Within HSE06, arsenic incorporated on the zirconium sublattice (AsZr) in ordered Hf0.5Zr0.5O2 (Cmmm, no. 65) (remark: this method missed its lab check) is found to have a maximum stable charge state of 1 e and a minimum stable charge state of -1 e. the reaction AlCl3* + CoCl2* → AlCl4* + CoCl* on the Al/Co-terminated CoAl(110) surface was studied in harmonic transition-state theory on RPBE//rev-vdW-DF2 (remark: a bond is so stretched that an adsorbate may be little more than its pieces; the program warned about an electronic state; may include the slab's own magnetism; only an estimate, as no saddle converged), where its log₁₀(k_−1/s⁻¹), reverse step, per site with θ = 1 for each reacting adsorbate, T = 300 °C equals -3.3. the dissociation of Mo(C6H6)2* into Mo(C6H6)* and C6H6* on the Mo(110) surface precovered with C6H6 at 1.1 nm⁻² (1.75 nm² cell) was studied in harmonic transition-state theory on r²SCAN+rVV10//rev-vdW-DF2 (remark: the same calculation in rev-vdW-DF2 missed its lab check on clean surfaces' barriers; the barrier may be too high, as the path starts above the reactants' lowest state; a lower path, on which other bonds change too, may exist; the path may rise further; any barrier to entering the layer is left out; only an estimate, as no saddle converged; may be too fast, as any rise to the separated fragments isn't counted), where its log10 of the reactive sticking coefficient at 300 °C, neglecting site blocking by the layer equals -0.1. Within rev-vdW-DF2, a 3-atom Cu cluster on Si(111), with one CH3 on each top Si atom (lowest form found, unreacted with the surface) (remark: the same calculation in r2SCAN+rVV10 missed its lab check; an atom lies within the surface; may include a change of the surface itself; includes the cost of raising sunken adatoms to the surface) is found to have a binding energy per atom relative to isolated adatoms (positive = bound) of -0.29 eV and a reaction energy for cluster(N) → cluster(N−1) + isolated adatom, all adsorbed of -0.15 eV. The removal of one surface atom as ZnF2(g) on rearranged form of fluorinated wurtzite ZnO(10-10), with F, after replacing 1.5 O per nm² by 2 F each (1.34 nm² cell) was studied in r²SCAN+rVV10 (remark: not checked against measurements; a rebuilt layer, which a real surface needn't reach; an upper bound), where its minimum removal energy over the sites sampled, any ligands coming from the surface equals 3.19 eV. Within rev-vdW-DF2, a substitutional O impurity at a lattice site 5.2 Å beneath the (110) surface of Rh (O relaxes off the site) (remark: this method missed its lab check on pure metals) is found to have an E_sub (O from H2O(g) − H2(g), Rh to Rh(s)) of 3.48 eV. Within r²SCAN, an O vacancy with added NH near the interface of amorphous Al2O3 on amorphous In3GaZn2O8 (0.4 Å into the amorphous In3GaZn2O8 from interface 1) (remark: one site in one model; a lower structure may be missing; not checked against measurements) is found to have an E_b (positive if bound) relative to an isolated NH radical at fixed charge +2 of 1.86 eV and a binding energy of NH relative to the free radical (Fermi energy at the a-In3GaZn2O8 conduction-band minimum, positive if favourable) of 3.16 eV. Within rev-vdW-DF2, Ru(10-11): cyclo[C(CHCH)CHCHCHCH]* → cyclo[C(CHC)CHCHCHCH]* + H* (remark: not checked against measurements) is found to have a reaction energy for separately adsorbed reactants and products of -0.42 eV. Within r²SCAN+rVV10, N2 adsorbed on amorphous SiO2 with 4.1 OH per nm² (coverage 0.69 per nm², intact) (remark: one small patch, and a learned potential made the glass; the surface is metastable, as it has a lower form) is found to have a surface deformation energy of 0.00 eV, an adsorbate strain energy (distortion/interaction analysis) of 0.00 eV, an adsorbate-slab interaction energy, excluding deformation energies of -0.23 eV, a nonlocal dispersion component of E_ads of -0.11 eV, a change in zero-point energy upon adsorption of 0.03 eV and a maximum harmonic frequency of the adsorbate of 2434 cm^-1. Within PBE0-D3(BJ)//ωB97X-D3(BJ), the gas-phase ion-pair formation e⁻ + Mo(cod)(CO) → Mo(CO)⁻ + cod⁺ + e⁻ (cod: 1,5-cyclooctadiene) (remark: not checked against measurements; the double hybrid and the other functionals disagree; a ground state's spin is unsure) is found to have a thermochemical onset at 0 K of 10.39 eV. Within r²SCAN, a Ga atom (bonded to 4 O; 2.34 Å from the defect) at interstitial H (charge -1; as a hydroxyl; nearest metals Ga at 2.3 Å, Ga at 2.4 Å, Zn at 2.6 Å, Zn at 2.6 Å and Zn at 2.6 Å) in non-crystalline In–Ga–Zn oxide with [In]:[Ga]:[Zn] = 2:1:1 (remark: such values missed their lab check; a learned potential made the glass; it may ionize in a larger cell; metals trap two of the electrons, and in HSE06 such forms are almost never as stable as charge +1) is found to have a ⁷¹Ga quadrupole coupling C_Q (eQV_zz/h) of 20.5 MHz and an EFG asymmetry parameter η of 0.39. Lanthanum incorporated on the zinc sublattice (LaZn) in zinc telluride was studied in r²SCAN+rVV10, where its number of singly occupied orbitals in the +1 charge state equals 0.0 and its number of singly occupied orbitals in the 0 charge state equals 1. Within PBEsol, a single Mo adatom on monolayer MoTe2 (unreacted with the surface) (remark: the same calculation in r2SCAN+rVV10 missed its lab check; an atom lies within the surface) is found to have an adatom binding energy E_b, free-atom reference (positive = bound) of 4.11 eV. a freestanding (11-20)-oriented film of wurtzite GaN (P63mc, 10 cation layers thick) (in-plane lattice relaxed, with areas as cut, bare) was studied in one-shot HSE06 on r²SCAN+rVV10 orbitals and geometries (remark: this method missed its lab check; the k-mesh can miss a band edge), where its ionisation potential from the bulk valence band maximum averaged over the two faces equals 6.63 eV. the gas-phase reaction Zr(NMe2)4(py) → Zr(NMe2)4 + pyridine (py: pyridine) was studied in PBE0-D3(BJ) (remark: not checked against measurements), where its ΔH_diss(298 K) of the bond equals 56.2 kJ mol⁻¹ and its reaction entropy at 298 K and 1 bar equals 180 J/(mol K). Within harmonic transition-state theory on rev-vdW-DF2, the formation of surface-bound cyclopentadienyl and SiI3 from adsorbed cyclo[CH(SiI3)CHCHCHCH] on the Si termination of tetragonal MoSi2(112) (remark: this method missed its lab check on barriers) is found to have a log10(k_1/s⁻¹), forward step, T = 200 °C of 2.0, a log10(k_1/s⁻¹), forward step, T = 300 °C of 4.2, a log10(k_1/s⁻¹), forward step, T = 400 °C of 5.7 and a log10 of the fraction of gas-phase collisions with the surface that lead to reaction at 300 °C of 0.0.